DFT (r2SCAN) predicts that the (10-11) surface of BaSi4O9 [P-6c2] (remark: perhaps lowered by a distortion) has a surface energy of 1.56 J/m2.
HSE06+D3 predicts that B2S2O9 [C2] has a calculated band gap of 9.26 eV.
DFT (r2SCAN) gives Sc4As3S [Pm-3m] an E_form of -1.75 eV atom⁻¹.
DFT (r2SCAN) predicts that ScMn4Al8(100) surface [I4/mmm] has a surface energy of 1.59 J/m2.
hybrid DFT (HSE06) predicts that CaAl2Sb2O7 [R-3] has a V/N of 15.1 Å³/atom.
PET-MAD, harmonic, on a structure that the potential relaxed and DFT didn't predicts that ThNbC2 [R-3m] has a lowest zone-center optical phonon frequency (MLIP, imaginary shown as negative) of 103 1/cm, a highest Γ-point phonon frequency without LO-TO splitting (machine-learning potential) of 620 1/cm, a MLIP-predicted frequency of the softest cell-doubling mode (negative for an unstable mode) of 75 1/cm, a most negative phonon frequency (MLIP, 0 if no imaginary modes) of 0 1/cm, a maximum phonon frequency (machine-learning potential) of 620 1/cm and a mean phonon frequency ⟨ω⟩ (MLIP) of 300 1/cm.
hybrid DFT (HSE06) gives SrCuF4 [I4/mcm] a phonon MFP at 50% of cumulative κ_L at 300 K from the HSE06 Boltzmann transport equation of 26.8 nm, a four-phonon scattering fraction for heat-carrying phonons at 300 K (BTE, HSE06) of 12.5 % and a fraction of bulk lattice thermal conductivity retained at a grain size of 50 nm at 300 K (HSE06) of 64 %.
DFT (r2SCAN) predicts that the (10-10) surface of Zn3Al2Se6 [R3] has a surface energy of 0.51 J/m2.
r2SCAN with the gap of VASP's r2SCAN, with independent particles gives Nd6RuO12 [R-3] (gap: own, wavelength: 248, period: 100, width: 30, height: 150) a real part of the film's complex refractive index at 248 nm of 2.47 and a 248 nm k value of the film of 0.42.
r2SCANh predicts that KInO2 [R-3m] has a calculated min. direct gap of 3.81 eV, a calculated band gap including spin-orbit coupling of 3.67 eV, a mass density of 5.38 g/cm3 and a formation energy with respect to competing phases of -117 meV atom⁻¹.
DFT (r2SCAN) gives the (100) surface of Ni3(PO4)(P2O7) [P21/c] a surface energy of 0.45 J/m2.
DFT (r2SCAN) gives Ag2Ga2TeS3 [C2] a modulus of rigidity of 18 GPa and an E of 50 GPa.
hybrid DFT (HSE06) predicts that ordered SrSe0.25S0.75 [C2/m] has a calculated band gap of 3.27 eV.
DFT (r2SCAN) predicts that Ti5Si3C [P63/mcm] has an E_form of -0.87 eV atom⁻¹.
phonons alone in r2SCAN, at 300 K predicts that tetragonal Nb4N3 has a r2SCAN electron mean free path at 300 K, including any spin-orbit correction of 3.4 nm and an intrinsic (phonon-limited) resistivity ρ at 300 K of 35.86 micro-ohm cm. In experiments on NbN0.75 (alloy), the resistivity is 109 μΩ cm (300 K).
Meep, on r2SCAN gives Sc5BiSb4 [C2/m] an ER of the wire-grid polarizer (WGP) at 365 nm of 31.1 dB and a wire-grid transmittance T at λ = 365 nm of 65 %.
DFT (r2SCAN) predicts that Zr2Fe3Ir [R-3m] has a total magnetic moment per atom of 1.11 μ_B/atom.
r2SCAN+rVV10 gives magnesium tetraphosphide [P21/c] a mass density of 2.52 g/cm3, a formation energy with respect to competing phases of -111 meV atom⁻¹ and an E_coh per atom of 3.60 eV atom⁻¹. In experiments on MgP4 (P21/c), the density is 2.56 g/cm³ (CdP4 type, powder, directly measured density).
DFT (r2SCAN) predicts that CdZnSi2P4 [I-4] has an E_form of -0.33 eV atom⁻¹.
r2SCAN+rVV10 predicts that CaHgSn2P4(100) surface [I-4] has a surface energy of 0.65 J/m2.
DFT (r2SCAN) predicts that CaCu5-type YCu5 has an avg. imaginary dielectric constant from band-to-band transitions (800–2500 nm) of 38.4, a mean absorption cross section per unit volume of a small sphere in water at wavelengths from 700 to 1350 nm of 3.4 μm² per μm³ and a mean absorption cross section per unit volume of a small sphere in water at wavelengths from 400 to 700 nm of 26.4 μm² per μm³.
AMSET without the carriers' screening of phonons (r2SCAN's bands fitted to HSE06's, with spin-orbit coupling) gives MgCdTe2 [P-4m2] a fraction of hole scattering due to polar phonons in the pure crystal at 600 K of 94 %, a p-type power factor anisotropy at 600 K (AMSET, best-axis peak over worst-axis value at the same doping) of 1.1, a maximum p-type power factor along the best axis at 600 K from AMSET of 10.0 μW/(cm K²), a p-type conductivity at p = 10¹⁹ cm⁻³ and 600 K (AMSET) of 18 S/cm and a hole mobility at p = 10¹⁹ cm⁻³ and 600 K (AMSET) of 11 cm²/(V s).
r2SCAN+rVV10 predicts that MgAu2 [I4/mmm] has a total magnetic moment per atom of 0.00 μ_B/atom.
AMSET without the carriers' screening of phonons (r2SCAN's bands fitted to HSE06's, with spin-orbit coupling) predicts that BiScTe3 [P2/m] (temperature: 600, bands: hse06, carriers: electrons, doping: 19) has a μ_e (AMSET, 600 K) of 37 cm²/(V s), an AMSET electron mobility along the second-best axis at 600 K of 27 cm²/(V s), a POP share of the total electron scattering rate at 600 K (pure crystal) of 99 %, an electron POP scattering rate at 600 K (undoped crystal) of 104.7 per ps, a μ_e (n = 10¹⁹ cm⁻³, 600 K, AMSET) of 33 cm²/(V s) and a σ (AMSET, n_e = 10¹⁹ cm⁻³, T = 600 K) of 53 S/cm.